Simulation summary

compound; space group; theory; remark; formation energy referenced to the Imma phases of SiS and GeS [meV atom⁻¹]
ordered Si0.5Ge0.5S; C2, #5; SCAN; doubtful: it includes the strain energy of another functional's geometry; 15.56
Si3GeS4; C2; HSE06+D3; doubtful: the cell and its end members may not have kept one structure; 1.186